With PBE, we obtain for MoW2Fe3Ge2 (molybdenum tungsten iron germanide) [Pmmm, orthorhombic] an enthalpy of formation of 0.1 eV/atom.